Within DFT-r2SCAN, Ba2 H6 Na1 Tc1 (space group Fm-3m) is found to have a formation energy per atom of -0.51 eV/atom. Within DFT-r2SCAN, Hf6 Sb2 Ti1 (space group P-62m) is found to have a formation energy per atom of -0.35 eV/atom. Within DFT-r2SCAN, La2 Mn1 N1 Zn1 (space group P4/mmm) is found to have a formation energy per atom of -0.75 eV/atom. Within DFT-r2SCAN, Ni5 Pt7 (space group Cmmm) is found to have a formation energy per atom of -0.08 eV/atom. B14 Ni1 Y4 (space group P4/mnc) was studied in DFT-r2SCAN, where its formation energy per atom equals -0.68 eV/atom. Cu1 F5 Zn1 (space group P2_1/c) was studied in DFT-r2SCAN, where its formation energy per atom equals -2.02 eV/atom. Within DFT-r2SCAN, Ga3 Ti1 (space group I4/mmm) is found to have a formation energy per atom of -0.39 eV/atom. C1 Co2 Rh1 Sc1 (space group P4/mmm) was studied in DFT-r2SCAN, where its formation energy per atom equals -0.28 eV/atom. Within DFT-r2SCAN, LaCoC2 (space group Cc) is found to have a formation energy per atom of -0.31 eV/atom. Within r²SCAN+rVV10, Bi1 F3 N2 (space group P2_1/m) is found to have a formation energy per atom of -1.69 eV/atom. Br2 La2 P1 (space group P-3m1) was studied in r²SCAN+rVV10, where its formation energy per atom equals -2.07 eV/atom. Within r²SCAN+rVV10, F6 Pd2 Sr1 (space group C2/m) is found to have a formation energy per atom of -2.25 eV/atom. Sr2Rh5Ge4 (space group Fmmm) was studied in DFT-r2SCAN, where its formation energy per atom equals -0.76 eV/atom. Within DFT-r2SCAN, Au4 Cd2 Ce1 (space group I4/mmm) is found to have a formation energy per atom of -0.55 eV/atom. Within r²SCAN+rVV10, La4BiSe3 (space group Pmmm) is found to have a formation energy per atom of -2.00 eV/atom. Within DFT-r2SCAN, Ir2 Mg1 Sn2 (space group Pmmn) is found to have a formation energy per atom of -0.37 eV/atom.